crystal & symmetry & system & theory & remark & result \\
\hline
ordered NbAs$_{0.25}$P$_{0.75}$ & C2 & - & PBE & doubtful: it includes the strain energy of another functional's geometry & E$_{form}$ -0.90 eV atom⁻¹ \\
Cu$_{2}$SbBr & R$\bar{3}$m & - & PET-OMat-S (machine-learned potential) & - & bulk elastic modulus 58 GPa \\
LiMn3Ni4O12 & Im-3 & - & r2SCAN & - & largest atomic spin magnetic moment 3.700 Bohr magnetons \\
In2BSbAs2 & Imm2 & -2.25% biaxial strain in the (001) plane & LDA & - & strain energy per atom 8.694 meV atom⁻¹; average in-plane stress (tensile positive) -2.653 GPa \\